{"compound": "Rh atom dissolved interstitially in amorphous Ga2O3", "system": "mean of per-cell minimum-energy sites", "method": "DFT (r2SCAN)", "remark": "not checked against measurements; a learned potential made the glass; charge or spin leaves the guest in some cells", "transition level ε(+1/0) measured from the VBM [eV]": 2.42}
{"compound": "MgZn7Se8", "space_group": "F-43m, #216", "system": "Co dopant on a Zn site, ordered alloy, Wyckoff position 4b, coordinated by 4 Se at an average distance of 2.47 Å", "method": "r2SCAN with HSE06 band edges", "remark": "less sure for a partly filled d or f shell; the host's gap may be too narrow; this method missed its lab check", "transition level ε(0/-1) measured from the VBM [eV]": 2.30, "transition level ε(0/-1) measured down from the CBM [eV]": 0.20}
{"compound": "α-alumina", "space_group": "R-3c, #167", "system": "complex of a N dopant on an O site and a Zn dopant on an Al site, lowest-energy configuration for each charge state", "method": "DD-r2SCAN", "remark": "the pair may not be bound; its two charges lie on unlike sites or axes; not checked against measurements", "transition level ε(-1/-2) measured from the VBM [eV]": 5.04, "∂(ε(-1/-2) − E_VBM)/∂P [meV/GPa]": 14, "pressure dependence of the (-1/-2) level depth below E_C, d(E_C − E_T)/dP [meV/GPa]": 36}
{"compound": "sinoite (disilicon dinitride oxide)", "system": "P dopant on a Si site, net magnetization 0 μB (q = -1), 1 μB (q = -2)", "method": "hybrid DFT (HSE06)", "remark": "it has rearranged away from the named sites; one charge is never the lowest (negative U)", "transition level ε(-1/-2) measured from the VBM [eV]": 6.34, "transition level ε(-1/-2) measured down from the CBM [eV]": 0.25}
{"compound": "aluminum arsenide (AlAs)", "system": "complex of a Si dopant on an Al site and the As vacancy, lowest-energy configuration for each charge state", "method": "DFT (r2SCAN)", "remark": "not checked against measurements", "transition level ε(0/-1) measured from the VBM [eV]": 1.33, "∂(ε(0/-1) − E_VBM)/∂P [meV/GPa]": -28, "pressure dependence of the (0/-1) level depth below E_C, d(E_C − E_T)/dP [meV/GPa]": 9}
{"compound": "HZO (HfZrO4)", "space_group": "P-1, #2", "system": "Mn dopant on a Hf site, alloy with ordered site occupancies", "method": "r2SCAN with HSE06 band edges", "remark": "not converged with the cell's size; less sure for a partly filled d or f shell; the carriers may be the host's own; a charge may not be stable; the host's gap may be too narrow; this method missed its lab check", "transition level ε(+2/+1) measured from the VBM [eV]": 0.42, "transition level ε(+2/+1) measured down from the CBM [eV]": 4.96}
{"compound": "GaAl3P4", "space_group": "P-43m, #215", "system": "Cr dopant on a Ga site, alloy with ordered site occupancies", "method": "r2SCAN with HSE06 band edges", "remark": "less sure for a partly filled d or f shell; this method missed its lab check", "transition level ε(+1/0) measured from the VBM [eV]": 0.71, "transition level ε(+1/0) measured down from the CBM [eV]": 1.59, "transition level ε(0/-1) measured from the VBM [eV]": 1.52, "transition level ε(0/-1) measured down from the CBM [eV]": 0.79}
{"compound": "F-for-S substitution in suspended single-layer penta-PdS2", "method": "r2SCAN+rVV10", "remark": "such values missed their lab check", "transition level ε(0/-1) measured from the VBM [eV]": 1.29, "transition level ε(0/-1) measured down from the CBM [eV]": 0.15, "ε(0/-1) − E_vac [eV]": -4.46}
{"compound": "stibnite antimony trisulfide", "space_group": "Pnma, #62", "system": "Ta dopant on a Sb site, Wyckoff position 4c, coordinated by 5 S at an average distance of 2.70 Å", "method": "hybrid DFT (HSE06)", "remark": "a lower state may be missing; spin-orbit coupling matters here, and is left out; less sure for a partly filled d or f shell; a charge may not be stable", "transition level ε(-1/-2) measured from the VBM [eV]": 1.65, "transition level ε(-1/-2) measured down from the CBM [eV]": 0.19}
{"compound": "YAl3N4", "space_group": "Cm, #8", "system": "Br dopant on a N site, chemically ordered alloy, 2a site, 4 Al neighbors, mean bond length 2.02 Å", "method": "DD-RSH-CAM", "remark": "a lower state may be missing; a less sure level; may be too shallow; not converged with the cell's size", "transition level ε(+1/0) measured from the VBM [eV]": 3.92, "transition level ε(+1/0) measured down from the CBM [eV]": 0.34}
{"compound": "silicon (Si)", "system": "complex of a substitutional Au dopant and a substitutional N dopant, net magnetization 2 μB (q = 0), 1 μB (q = -1)", "method": "hybrid DFT (HSE06)", "remark": "the spin is unsure", "transition level ε(0/-1) measured from the VBM [eV]": 0.74, "transition level ε(0/-1) measured down from the CBM [eV]": 0.40}
{"compound": "alpha-silicon nitride", "system": "Ti dopant on a Si site, Wyckoff position 6c, coordinated by 4 N at an average distance of 1.74 Å", "method": "DD-RSH-CAM", "remark": "less sure for a partly filled d or f shell; a charge may not be stable; the carriers may be the host's own; this method missed its lab check", "transition level ε(-2/-3) measured from the VBM [eV]": 7.07, "transition level ε(-2/-3) measured down from the CBM [eV]": 0.19, "transition level ε(-3/-4) measured from the VBM [eV]": 7.21, "transition level ε(-3/-4) measured down from the CBM [eV]": 0.05}
{"compound": "clausthalite (lead selenide)", "system": "interstitial As", "method": "hybrid DFT (HSE06)", "remark": "a lower state may be missing; spin-orbit coupling matters here, and is left out; a charge may not be stable; this method missed its lab check", "transition level ε(+3/+1) measured from the VBM [eV]": 0.20, "transition level ε(+3/+1) measured down from the CBM [eV]": 0.52}
{"compound": "gallium nitride (GaN)", "system": "complex of a Cd dopant on a Ga site and a Mg dopant on a Ga site, net magnetization 2 μB (q = 0), 1 μB (q = -1)", "method": "HISS", "remark": "this method missed its lab check", "transition level ε(0/-1) measured from the VBM [eV]": 0.59, "transition level ε(0/-1) measured down from the CBM [eV]": 3.47}
{"compound": "hexagonal germanium dioxide", "system": "As dopant on an O site", "method": "DD-RSH-CAM", "remark": "not converged with the cell's size; an unsure finite-size correction; the carriers may be the host's own; a charge may not be stable; the host's gap may be too wide; this method missed its lab check", "transition level ε(+7/+5) measured from the VBM [eV]": 1.00, "transition level ε(+7/+5) measured down from the CBM [eV]": 7.38}
{"compound": "gallium arsenide (GaAs)", "system": "complex of the Ga vacancy and interstitial H, lowest-energy configuration for each charge state", "method": "DD-r2SCAN", "transition level ε(-1/-2) measured from the VBM [eV]": 0.48, "∂(ε(-1/-2) − E_VBM)/∂P [meV/GPa]": -8, "pressure dependence of the (-1/-2) level depth below E_C, d(E_C − E_T)/dP [meV/GPa]": 121}
{"compound": "substitutional F at one S site next to a vacant S site in the same S plane of freestanding single-layer 2H-WS2", "method": "r2SCAN+rVV10", "remark": "such values missed their lab check", "transition level ε(+1/0) measured from the VBM [eV]": 0.77, "transition level ε(+1/0) measured down from the CBM [eV]": 1.20, "ε(+1/0) − E_vac [eV]": -5.18, "transition level ε(0/-1) measured from the VBM [eV]": 1.76, "transition level ε(0/-1) measured down from the CBM [eV]": 0.22, "ε(0/-1) − E_vac [eV]": -4.20}
{"compound": "Zn4SeS3", "space_group": "P-43m, #215", "system": "interstitial H, alloy with ordered site occupancies", "method": "r2SCAN with HSE06 band edges", "remark": "a lower state may be missing; the host's gap may be too narrow", "transition level ε(+1/-1) measured from the VBM [eV]": 1.89, "transition level ε(+1/-1) measured down from the CBM [eV]": 1.15}
{"compound": "isolated Ni atom dissolved interstitially in an amorphous Si-rich SiN:H dielectric (H atomic fraction 13%)", "system": "mean of per-cell minimum-energy sites", "method": "DD-PBE0 on r2SCAN geometries", "remark": "not checked against measurements; the glass is a bond-switching model; charge or spin leaves the guest in some cells", "transition level ε(0/-1) measured from the VBM [eV]": 2.80}
{"compound": "m-hafnium oxide", "system": "complex of a Mg dopant on a Hf site and an Y dopant on a Hf site, lowest-energy configuration for each charge state", "method": "hybrid DFT (HSE06)", "remark": "the pair may not be bound; its two charges lie on unlike sites or axes; not checked against measurements", "transition level ε(-1/-3) measured from the VBM [eV]": 1.62, "∂(ε(-1/-3) − E_VBM)/∂P [meV/GPa]": 11, "pressure dependence of the (-1/-3) level depth below E_C, d(E_C − E_T)/dP [meV/GPa]": -11}
{"compound": "B1 lead sulfide", "system": "interstitial Cr", "method": "r2SCAN+rVV10 with HSE06 band edges", "remark": "a lower state may be missing; spin-orbit coupling matters here, and is left out; less sure for a partly filled d or f shell; a charge may not be stable; this method missed its lab check", "transition level ε(+3/+2) measured from the VBM [eV]": 0.06, "transition level ε(+3/+2) measured down from the CBM [eV]": 0.75}
{"compound": "m-zirconia", "system": "C dopant on an O site, O site with Zr coordination number 3 and average bond distance 2.09 Å, supercell moment 2 μB for charge +2, 1 μB for charge +1, metastable atomic arrangement for charge +1", "method": "hybrid DFT (HSE06)", "remark": "one charge is never the lowest (negative U); the spin is unsure", "transition level ε(+2/+1) measured from the VBM [eV]": 3.03, "transition level ε(+2/+1) measured down from the CBM [eV]": 2.26}
{"compound": "3C-silicon carbide", "system": "C vacancy, net magnetization 0 μB (q = +2), 1 μB (q = +1)", "method": "hybrid DFT (HSE06)", "transition level ε(+2/+1) measured from the VBM [eV]": 1.76, "transition level ε(+2/+1) measured down from the CBM [eV]": 0.47}
{"compound": "extra Al atom on the surface of free-standing puckered monolayer SnS", "method": "dielectric-dependent range-separated hybrid r2SCAN", "remark": "such values missed their lab check", "transition level ε(+2/+1) measured from the VBM [eV]": 0.72, "transition level ε(+2/+1) measured down from the CBM [eV]": 2.36, "ε(+2/+1) − E_vac [eV]": -4.95, "transition level ε(+1/-1) measured from the VBM [eV]": 2.03, "transition level ε(+1/-1) measured down from the CBM [eV]": 1.05, "ε(+1/-1) − E_vac [eV]": -3.64}